According to r²SCAN, B in an interstitial site at the coincidence boundary between WSi2(110) (tetragonal) and SiC(111) (3C polytype, Si-terminated) (optimal segregation site, A = 0.71 nm² per solute, coincidence lattice of 4:9 surface meshes, azimuthal rotation 0.2°, SiC strained by -1.7% and -2.5%) (remark: an idealized interface, with no sites tried inside the SiC) has a solute-to-nearest-Si distance for the B solute of 1.88 Å, a solute-to-nearest-W distance for the B solute of 2.44 Å, a net atomic charge of the B solute (Bader) of -2.30 e and a boron solute atomic volume from Voronoi analysis of 10.1 Å³.
At the r²SCAN level, B replacing Si at the Σ11 (113)[1-10] STGB in fluorite-structure NiSi2 (energetically preferred site, 0.72 nm² of boundary area per solute atom) shows a solute-to-nearest-Si distance for the B solute of 1.93 Å, a solute-to-nearest-Ni distance for the B solute of 2.16 Å, a net atomic charge of the B solute (Bader) of -1.20 e and a boron solute atomic volume from Voronoi analysis of 10.3 Å³.